According to LDA, Bi substituting for Zr in a sheet of ordered Hf0.5Zr0.5SSe (25% Bi-doped) has an electron work function of 6.45 eV.
At the PBEsol level, Sc2Co3Ga (R-3m, No. 166) shows a density of states within about 0.4 eV of the Fermi energy of 1.262 states/eV per atom.
At the LDA level, an isolated sheet of ordered Hf0.4Zr0.6Se1.4Te0.6 (Cm, No. 8) (2-layer-thick film) shows a density of states within about 0.2 eV of the Fermi energy of 0.191 states/eV per atom.
At the HISS level, CoPt5 (P-62m) shows a theoretical VBM–CBM gap of 0.00 eV.